formula, space group, case, theory, remark, result
NASICON-type Na3Sc2(PO4)3, C2/c, start: r²SCAN, GW (G0W0@r2SCAN), -, computed Eg 8.61 eV
NiAs-type CoAs, -, (10-10) surface, RPBE, -, adsorption energy of OH calculated with the RPBE functional 0.53 eV; Cl adsorption energy (RPBE) -0.15 eV; RPBE adsorption energy difference ΔE_Cl − ΔE_OH -0.68 eV
"aluminum-doped 4H-SiC with a doping concentration of 10^20.25 cm⁻³, grown at 2100 °C and anion share 1", -, -, VASP (PBEsol with hybrid band edges), -, log₁₀ of the hole density in cm⁻³ 17.87; acceptor ionisation energy 0.354 eV; log₁₀(compensating charge density/cm⁻³) 18.05; dopant supersaturation 0.00998 eV
Ca3Mg2Sb2Te2, C2/c, -, hybrid DFT (HSE06), -, computed Eg 1.72 eV
"35% SnS-alloyed SnSe:Na (N_Na = 10^19.86 cm⁻³, T_growth = 480 °C, anion share = 1)", -, -, our DFT code (r2SCAN), -, log₁₀ of the hole density in cm⁻³ 20.07; log₁₀(compensating charge density/cm⁻³) 14.13; solid solubility as log10(atoms/cm³) 20.38; dopant supersaturation -0.164 eV
CuAlHfSe4, I-4, -, DFT (r2SCAN), -, ρ_calc 5.51 g/cm³; formation energy with respect to competing phases 176 meV/atom; atomization energy per atom 4.34 eV per atom
LaAl2, P4/nmm, -, "a learned potential, which relaxed it where DFT didn't", -, "volume after relaxation with a machine-learning potential only 23.97 Å^3/atom; formation energy ΔEf predicted by a machine-learned interatomic potential (MLIP) for its own relaxed structure -0.441 eV per atom; E_hull (ML potential only, no DFT relaxation) 97 meV/atom"
La3In, Fm-3m, -, DFT (PBE), -, net magnetic moment μ 0.00 μB per atom
Mg2NH, Pmmn, -, DFT (r2SCAN), -, ρ_calc 2.38 g/cm³; formation energy with respect to competing phases 49 meV/atom
"GaSb, doped with 10^20.3 cm⁻³ Be, grown at 600 °C with anion share 1", -, -, our DFT code (r2SCAN), -, log₁₀ of the hole density in cm⁻³ 20.30; acceptor ionisation energy 0.00997 eV; solid solubility as log10(atoms/cm³) 20.58; dopant supersaturation -0.199 eV
BaHgI, R-3m, -, vdW-DF-cx, -, E_f -1.10 eV per atom
Nb4N5, I4/m, -, DFT (r2SCAN), -, B0 290 GPa; G-modulus 171 GPa; tensile modulus 428 GPa
TlScSe2, P-3m1, "(0001) surface, another cut", r2SCAN+rVV10, may be polar, surface formation energy 0.74 J/m²
TiPd, P4/mmm, -, r2SCAN+rVV10, -, net magnetic moment μ 0.00 μB per atom
HfCoSn, P-62m, -, DFT (r2SCAN), -, mean atomic volume 17.2 Å^3/atom
Zr2Ti5N8, C2/m, -, DFT (r2SCAN), -, atomization energy per atom 6.70 eV per atom; DOS(EF) 0.25 per eV per atom